compound; symmetry; case; method; remark; result; experiment
monoclinic ZnAl2SnN4; Pm; -; DFT (PBEsol); -; computed smallest direct gap 0.794 eV; -
monoclinic ordered AlAs0.25Sb0.75; Cm; -; DFT (PBE); -; computed band gap 0.78 eV; -
tetragonal RbCuAlN2; P-4m2; -; MACE-MPA-0 (machine-learned potential); without LO-TO splitting; top optical phonon 506 cm-1; -
monoclinic ordered PbHgS1.75Se0.25; Cm; on the lattice of Pb4Cd4S7Se; HSE06@PBE; -; computed smallest direct gap 1.816 eV; -
rhombohedral ordered RuSn0.25Si0.75; R3; -; DFT (PBEsol); -; lowest optical phonon at the zone centre (negative if imaginary) 135.7 cm⁻¹; -
YAlO3; R-3c; at 4 GPa; WC; -; computed band gap 5.03 eV; -
tetragonal ordered Ba0.5Ca0.5RuO3; I-42m; -; DFT (PBEsol); -; "density of states within about 0.2 eV of the Fermi level 0.547 states/eV per atom; spin polarisation near the Fermi level -23.44 %; largest spin moment on one atom 1.144 μB"; -
Ga3AlAs4; Pmm2; +3% uniaxial strain along [100], other dimensions held; HSE06@PBE; -; computed band gap 1.24 eV; Ga0.75Al0.25As (alloy, F-43m): band gap = 1.81 eV (film, 300 K, direct, reflectivity)